First-principles data

r2SCAN+rVV10 run on film of R-3m KDyS2(10-14) on F-43m InP(110) finished: work of separation per unit area = 0.648 J/m^2, shortest interatomic distance across the interface = 2.67 Å, dipole-induced potential shift at the interface = -1.46 eV